Computed values

When ordered Sr0.5Ca0.5RuSi in P4mm is calculated with r2SCAN, the interband ε2 (3 eV) is 8.4 and the interband ε2 (5 eV) is 7.1.